First-principles data

With HSE06 on r²SCAN geometries, we obtain for a Ga atom (bonded to 4 O at 1.79 to 1.87 Å) in amorphous InGaZnO4 of low density (4.75 g/cm³) (defect-free, quenched sample 4) (remark: such values missed their lab check; a learned potential made the glass; the sign means little, as η is near 1) a quadrupole coupling C_Q of ⁷¹Ga of -17.3 MHz.
With LAK on r²SCAN geometries, we obtain for a Ga atom (bonded to 4 O; 2.35 Å from the defect) at interstitial H (charge +1; as a hydroxyl; nearest metals Ga at 2.4 Å, Ga at 2.5 Å, Ga at 2.5 Å, Ga at 2.7 Å and Ga at 2.8 Å) in amorphous Ga2O3 (remark: such values missed their lab check; a learned potential made the glass) a quadrupole coupling C_Q of ⁷¹Ga of -17.6 MHz.